Computed values

When an Hf atom in an interstitial position near the boundary between monoclinic HfO2(001) and amorphous SiO2 (distance to interface 2 = 1.1 Å, in a-SiO2, CN(O) = 5 at q = +4, CN(O) = 6 at q = -2) is calculated with TASK (remark: one site in one model; includes a wider rearrangement of the stack; the defect moves or rebonds away from this site; the same calculation in HSE06 missed its lab check), the effective correlation energy U (charge +2) is 1.65 eV, the effective correlation energy U (charge +1) is -0.74 eV, the effective correlation energy U (charge 0) is 2.26 eV and the effective correlation energy U (charge -1) is -0.51 eV.

When a threefold-coordinated Si atom with one dangling bond and three N neighbours, near the interface between Si3N4 and the polar faces of Al0.25Ga0.75N (1.0 Å into amorphous Si3N4 from interface 2 (N face, (000-1), of Al0.25Ga0.75N)) is calculated with r²SCAN (remark: one site in one model; the same calculation in HSE06 missed its lab check), the effective correlation energy U (charge 0) is 0.39 eV.

We ran HISS on O-vacancy defect near the interface between HfO2 and Si(001) (interface no. 2, lower (001) face of Si/amorphous HfO2, 2.6 Å from the interface into the HfO2, site coordinated by 3 Hf) (remark: one site in one model; a lower structure may be missing; the same calculation in HSE06 missed its lab check) and found that its effective correlation energy U (charge +1) is 0.41 eV.

When an interstitial O2 molecule in a-InGaZnO of composition In:Ga:Zn = 3:1:1 (site bordering a void, geometry at charge 0: spin-triplet O2, both O atoms without metal bonds) is calculated with r²SCAN (remark: a learned potential made the glass; not checked against measurements, and a related check on crystals missed; one site in one model; includes a lasting rearrangement of the glass), the effective correlation energy U is 0.10 eV.

We ran DD-PBE0 on substitutional N on the O site in amorphous In-Zn-O (In:Zn = 5:1) (at an O site with original In–O bond lengths of 2.08, 2.13, 2.17 and 2.27 Å) (remark: a learned potential made the glass; not checked against measurements, and a related check on crystals missed; a single hole may be bound too weakly; one site in one model) and found that its effective correlation energy U is -0.38 eV.

When N occupying the oxygen site in amorphous 5:1:6 In-Ga-Zn oxide (O site with Zn–O bonds of 1.99 and 2.12 Å and In–O bonds of 2.05 and 2.31 Å before substitution) is calculated with DD-PBE0 (remark: a learned potential made the glass; not checked against measurements, and a related check on crystals missed; a single hole may be bound too weakly; one site in one model), the effective correlation energy U is 1.28 eV.

When interstitial O in amorphous In-Ga-Zn oxide (In:Ga:Zn = 2:1:3) (at a site where it rests at charge 0 as a peroxide ion, with O bonded to Zn at 1.95 Å, Zn at 1.97 Å, Zn at 2.43 Å, and O bonded to Zn at 1.95 Å, In at 2.22 Å) is calculated with HSE (remark: a learned potential made the glass; not checked against measurements, and a related check on crystals missed; a single hole may be bound too weakly; one site in one model; a lower form of another sort isn't counted), the effective correlation energy U is -1.44 eV.

We ran TASK on interstitial H near the interface of amorphous HfO2 on amorphous InGaZn4O7 (2.7 Å into the amorphous HfO2 from interface 1, bonded to 1 O at charge +1, bonded to 1 Ga + 1 Zn at charge -1) (remark: one site in one model; its depth differs with its charge; the same calculation in HSE06 missed its lab check) and found that its effective correlation energy U (charge 0) is -4.70 eV.

When interstitial H near the interface of SiO2 on the polar faces of 4H-SiC (4.1 Å into the amorphous SiO2 from interface 2, the C face, (000-1), of 4H-SiC against SiO2, bonded to 1 O at charge +1, bonded to 1 Si at charge -1) is calculated with r²SCAN (remark: one site in one model; the same calculation in HSE06 missed its lab check), the effective correlation energy U (charge 0) is -0.82 eV.

We ran r²SCAN on a +2 charged peroxide defect (self-trapped holes) in amorphous indium gallium zinc oxide (In:Ga:Zn = 4:1:1) (on atoms at most a few Å from an O site at the VB maximum, starting bond distances to Zn/In/In = 1.98/2.05/2.13 Å) (remark: a learned potential made the glass; not checked against measurements, and a related check on crystals missed; a single hole may be bound too weakly; one site in one model; the holes would rather be in the valence band) and found that its effective correlation energy U is -0.45 eV.

We ran HISS on an interstitial O2 molecule in amorphous In2O3 (at a site beside a void where it rests at charge 0 as a triplet O2 molecule, with O bonded to no metal, and O bonded to In at 2.62 Å) (remark: a learned potential made the glass; not checked against measurements, and a related check on crystals missed; one site in one model) and found that its effective correlation energy U is -0.67 eV.

We ran r²SCAN on a near-interface Si vacancy in Si3N4/Si(001) (d = 1.1 Å into Si from interface 2, site coordinated by 2 N and 2 Si atoms) (remark: one site in one model; includes a wider rearrangement of the stack; not converged with the cell's size; the same calculation in HSE06 missed its lab check) and found that its effective correlation energy U (charge +1) is -2.08 eV and its effective correlation energy U (charge 0) is 0.80 eV.

When interstitial O in amorphous In-Ga oxide (In:Ga = 1:1) (at a site where it rests at charge 0 as a peroxide ion, with O bonded to Ga at 1.90 Å, In at 2.18 Å, In at 2.53 Å, and O bonded to In at 2.13 Å, In at 2.43 Å) is calculated with DD-PBE0 (remark: a learned potential made the glass; not checked against measurements, and a related check on crystals missed; a single hole may be bound too weakly; one site in one model), the effective correlation energy U is -0.43 eV.

We ran HSE on N occupying the oxygen site in amorphous 1:4:1 In-Ga-Zn oxide (at an O site with original Ga–O bond lengths of 1.81, 1.93 and 1.94 Å) (remark: a learned potential made the glass; not checked against measurements, and a related check on crystals missed; a single hole may be bound too weakly; one site in one model; includes a lasting rearrangement of the glass) and found that its effective correlation energy U is -0.65 eV.

When holes self-trapped as a peroxide in the +2 charge state in amorphous gallium zinc oxide (Ga:Zn atomic ratio 5:1) (in a few-Å radius around an O site at the VB edge, original nearest neighbors Ga 1.83 Å, Ga 1.84 Å, Zn 2.01 Å) is calculated with HSE06 (relaxed in HSE06) (remark: a learned potential made the glass; not checked against measurements, and a related check on crystals missed; one site in one model; a lower form of another sort isn't counted), the effective correlation energy U is -1.21 eV.

We ran r²SCAN on an interstitially incorporated O2 molecule in underdense amorphous InGaZnO4 (density 5.53 g cm⁻³) (site: beside a void, form at q = 0: triplet O2, metal bonds: none on the first O, Zn at 2.38 Å on the second O) (remark: a learned potential made the glass; not checked against measurements, and a related check on crystals missed; one site in one model; in a larger cell the conduction band may take its electrons) and found that its effective correlation energy U is 0.25 eV.

We ran TASK on a three-coordinated Si dangling-bond site (all three neighbours Si) near the interface of HfO2/SiO2 on a Si(001) substrate (distance from interface 4 0.7 Å, within Si, underside (001) face adjoining SiO2) (remark: one site in one model; the same calculation in HSE06 failed its lab check) and found that its effective correlation energy U (charge 0) is 0.95 eV.

We ran r²SCAN on O at an interstitial site in amorphous In-Ga-Zn oxide (In:Ga:Zn = 1:2:1 at. ratio) (peroxide site, bond lengths at q = 0: O(1)–Ga 1.89 Å, O(1)–Zn 2.09 Å, O(2)–Zn 2.03 Å, O(2)–In 2.16 Å) (remark: a learned potential made the glass; not checked against measurements, and a related check on crystals missed; a single hole may be bound too weakly; one site in one model; a lower form of another sort isn't counted) and found that its effective correlation energy U is -1.14 eV.

When substitutional N on the O site in amorphous In-Zn-O (In:Zn = 1:5) (O site, first shell in the undefected cell: 2 Zn at 2.00, 2.11 Å + 2 In at 2.15, 2.21 Å) is calculated with r²SCAN (remark: a learned potential made the glass; not checked against measurements, and a related check on crystals missed; a single hole may be bound too weakly; one site in one model), the effective correlation energy U is -0.01 eV.

When H_i close to the Si(001)–Si4O5N2 boundary (4.3 Å from interface 1 in a-Si4O5N2, bonded to 1 N for q = +1 and to 1 Si for q = -1) is calculated with HSE (remark: one site in one model; this method missed its lab check), the effective correlation energy U (charge 0) is -2.18 eV.

When holes self-trapped as a peroxide in the +2 charge state in amorphous indium gallium oxide (In:Ga atomic ratio 1:5) (on atoms within a few Å of an O site at the top of the valence band, originally bonded to Ga at 1.77 Å, Ga at 1.79 Å) is calculated with HSE (remark: a learned potential made the glass; not checked against measurements, and a related check on crystals missed; a single hole may be bound too weakly; one site in one model), the effective correlation energy U is -0.10 eV.

We ran DD-PBE0 on a-In-Zn-O (In:Zn = 1:2) containing an O_i defect (at a site where it rests at charge 0 as a peroxide ion, with O bonded to Zn at 1.97 Å, In at 2.09 Å, and O bonded to Zn at 2.06 Å, Zn at 2.12 Å, Zn at 2.18 Å) (remark: a learned potential made the glass; not checked against measurements, and a related check on crystals missed; a single hole may be bound too weakly; one site in one model; a lower form of another sort isn't counted) and found that its effective correlation energy U is -0.59 eV.

We ran HSE06 (relaxed in HSE06) on a +2 charged peroxide defect (self-trapped holes) in amorphous indium gallium zinc oxide (In:Ga:Zn = 1:3:2) (in a few-Å radius around an O site at the VB edge, original nearest neighbors Ga 1.84 Å, Ga 1.86 Å, Zn 1.97 Å) (remark: a learned potential made the glass; not checked against measurements, and a related check on crystals missed; one site in one model) and found that its effective correlation energy U is -0.38 eV.

We ran TASK on a Si dangling bond (backed by two Si and one Ge) near the interface of nitrided SiO2 on Si0.75Ge0.25(110) strained to Si (1.0 Å into the Si0.75Ge0.25 from interface 2) (remark: one site in one model; the same calculation in HSE06 failed its lab check on Si and SiC) and found that its effective correlation energy U (charge 0) is 0.82 eV.

We ran TASK on hydrogen interstitial close to the amorphous Al2O3/amorphous In3GaZn2O8 interface (within amorphous In3GaZn2O8, 0.5 Å off interface 1, attached to 1 O in charge state q = +1, to 1 Ga and 1 Zn in charge state q = -1) (remark: one site in one model; the same calculation in HSE06 missed its lab check) and found that its effective correlation energy U (charge 0) is -3.97 eV.

We ran HSE on interstitial H near the interface of Al2O3 on Al0.25Ga0.75N(0001) (5.0 Å into the Al0.25Ga0.75N from interface 2, the N face, (000-1), of Al0.25Ga0.75N against Al2O3, bonded to 1 Ga + 1 N at charge +1, bonded to 1 Al + 2 Ga at charge -1) (remark: one site in one model; this method missed its lab check) and found that its effective correlation energy U (charge 0) is -1.69 eV.

When a Si dangling bond (backed by three Si, a centre of the Pb family) near the interface of SiO2 on (001)-oriented Si (1.0 Å deep in Si, measured from interface 1) is calculated with HSE (remark: one site in one model; this method failed its lab check), the effective correlation energy U (charge 0) is 1.08 eV.

When hydrogen interstitial close to the amorphous HfO2/amorphous InGa3Zn2O8 interface (within amorphous InGa3Zn2O8, 1.4 Å off interface 1, attached to 1 O in charge state q = +1, to 1 In and 1 Zn in charge state q = -1) is calculated with HSE (remark: one site in one model; includes a wider rearrangement of the stack; this method missed its lab check), the effective correlation energy U (charge 0) is -4.35 eV.

When interstitial hydrogen near the interfaces of a Hf0.5Zr0.5O2/SiO2 bilayer dielectric on Si(001) (4.8 Å into the amorphous Hf0.5Zr0.5O2 from interface 2, the first interface of SiO2 with Hf0.5Zr0.5O2, bonded to 1 O at charge +1, bonded to 1 Hf + 2 Zr at charge -1) is calculated with HISS (remark: one site in one model; the H stays a proton, with its electrons on the stack's own atoms; the same calculation in HSE06 missed its lab check), the effective correlation energy U (charge 0) is -2.03 eV.

We ran HSE on an interstitially incorporated O2 molecule in amorphous-phase Ga2O3 (mean over sites beside voids) (remark: a learned potential made the glass; not checked against measurements, and a related check on crystals missed) and found that its effective correlation energy U is -0.26 eV.

When holes self-trapped as a peroxide in the +2 charge state in amorphous indium gallium oxide (In:Ga atomic ratio 3:1) (on atoms at most a few Å from an O site at the VB maximum, starting bond distances to Ga/In/In = 1.82/2.06/2.10 Å) is calculated with HISS (remark: a learned potential made the glass; not checked against measurements, and a related check on crystals missed; a single hole may be bound too weakly; one site in one model; includes a lasting rearrangement of the glass), the effective correlation energy U is -1.14 eV.

When hydrogen interstitial close to the amorphous ZrO2/amorphous Al2O3 interface (0.6 Å from interface 1 in a-Al2O3, bonded to 1 O for q = +1 and to 2 Zr for q = -1) is calculated with TASK (remark: one site in one model; the same calculation in HSE06 missed its lab check), the effective correlation energy U (charge 0) is -3.56 eV.